H interstitial in amorphous Ga-Zn-O (Ga:Zn = 1:2) by DFT (r2SCAN) (remark: a learned potential made the glass; not checked against measurements) -> SD over sites of the lowest one-hop proton transfer barrier to another O, charge state +1 0.20 eV
two H sitting in one O vacancy of amorphous In-Ga-Zn oxide having In:Ga:Zn = 2:1:1 by HISS (remark: a learned potential made the glass; not checked against measurements; a larger cell would probably lower r2SCAN's barrier at some sites) -> site-to-site spread (1σ) in the lowest elementary-step reaction barrier from two metal-coordinated H to H2 at charge 0 0.24 eV
substitutional H on an O site in amorphous indium zinc oxide (In/Zn = 2/1) by HISS (remark: a learned potential made the glass; not checked against measurements; in r2SCAN it would probably ionise first at some sites) -> σ(Em,min) over sites, metal-bound H → OH, q = +1 0.34 eV, standard deviation over sites of the lowest single-hop migration barrier for H moving between metal atoms, charge state +1 0.48 eV
H interstitial in amorphous In-Zn-O (In:Zn = 1:1) by hybrid DFT (HSE06) (remark: a learned potential made the glass; not checked against measurements; only 6 of 28 sites gave a value; in r2SCAN it would probably ionise first at some sites; a larger cell would probably lower r2SCAN's barrier at most sites) -> σ(Em,min) over sites, metal-bound H → OH, q = -1 0.20 eV
two H sitting in one O vacancy of amorphous In-Ga-Zn oxide having In:Ga:Zn = 1:2:1 by hybrid DFT (HSE06) (remark: a learned potential made the glass; not checked against measurements; a larger cell would probably lower r2SCAN's barrier at some sites) -> site-to-site spread (1σ) in the lowest elementary-step reaction barrier from two metal-coordinated H to H2 at charge 0 0.24 eV
V_O-2H complex in a-InGaO with In:Ga = 3:1 by DFT (r2SCAN) (remark: a learned potential made the glass; not checked against measurements; in r2SCAN it would probably ionise first at some sites) -> standard deviation over sites of the lowest single-hop migration barrier for H moving between metal atoms, charge state 0 0.27 eV
V_O-2H complex in a-GaZnO with Ga:Zn = 1:1 by DD-PBE0 (remark: a learned potential made the glass; not checked against measurements) -> standard deviation over sites of the lowest single-hop migration barrier for H moving between metal atoms, charge state 0 0.61 eV, site-to-site spread (1σ) in the lowest elementary-step reaction barrier from two metal-coordinated H to H2 at charge 0 0.33 eV, standard deviation over sites of the lowest single-jump migration barrier (two metal–H to one metal–H plus OH, charge 0) 0.22 eV
interstitial H in a non-crystalline In-Ga-Zn mixed oxide (In:Ga:Zn = 5:1:6 by moles of metal) by DD-PBE0 (remark: a learned potential made the glass; not checked against measurements; in r2SCAN it would probably ionise first at some sites) -> standard deviation over sites of the lowest single-hop migration barrier for H moving between metal atoms, charge state -1 0.38 eV
interstitial H in a non-crystalline In-Ga-Zn mixed oxide (In:Ga:Zn = 1:3:2 by moles of metal) by DD-PBE0 (remark: a learned potential made the glass; not checked against measurements; in r2SCAN it would probably ionise first at some sites) -> standard deviation over sites of the lowest single-hop migration barrier for H moving between metal atoms, charge state -1 0.35 eV
O vacancy occupied by a single H atom in amorphous In-Ga-Zn-O (In:Ga:Zn = 10:1:1) by DD-PBE0 (remark: a learned potential made the glass; not checked against measurements; in r2SCAN it would probably ionise first at some sites) -> σ(Em,min) over sites, metal-bound H → OH, q = +1 0.30 eV, standard deviation over sites of the lowest single-hop migration barrier for H moving between metal atoms, charge state +1 0.49 eV
interstitial H in a non-crystalline In-Ga-Zn mixed oxide (In:Ga:Zn = 1:4:1 by moles of metal) by HISS (remark: a learned potential made the glass; not checked against measurements) -> SD over sites of the lowest one-hop proton transfer barrier to another O, charge state +1 0.28 eV
an O vacancy holding one H in amorphous In-Ga-Zn oxide (In:Ga:Zn = 1:1:2) by HISS (remark: a learned potential made the glass; not checked against measurements) -> σ(Em,min) over sites, metal-bound H → OH, q = +1 0.37 eV, standard deviation over sites of the lowest single-hop migration barrier for H moving between metal atoms, charge state +1 0.84 eV
O vacancy in amorphous In–Ga–O with a cation ratio In:Ga of 1:2 by DFT (r2SCAN) (remark: a learned potential made the glass; not checked against measurements) -> σ of the lowest one-hop vacancy barrier over sites, charge +2 0.43 eV
two H sitting in one O vacancy of amorphous In-Ga-Zn oxide having In:Ga:Zn = 1:1:4 by HSE06 (relaxed in HSE06) (remark: a learned potential made the glass; not checked against measurements; a larger cell would probably lower r2SCAN's barrier at some sites) -> site-to-site spread (1σ) in the lowest elementary-step reaction barrier from two metal-coordinated H to H2 at charge 0 0.32 eV
two H sitting in one O vacancy of amorphous In-Ga-Zn oxide having In:Ga:Zn = 2:3:1 by hybrid DFT (HSE06) (remark: a learned potential made the glass; not checked against measurements; in r2SCAN it would probably ionise first at some sites; a larger cell would probably lower r2SCAN's barrier at some sites) -> site-to-site spread (1σ) in the lowest elementary-step reaction barrier from two metal-coordinated H to H2 at charge 0 0.23 eV
O vacancy in amorphous In–Zn–O with a cation ratio In:Zn of 1:3 by DD-PBE0 (remark: a learned potential made the glass; not checked against measurements; only 14 of 28 sites gave a value; in r2SCAN it would probably ionise first at most sites; a larger cell would probably lower r2SCAN's barrier at most sites) -> σ of the lowest one-hop vacancy barrier over sites, charge 0 0.53 eV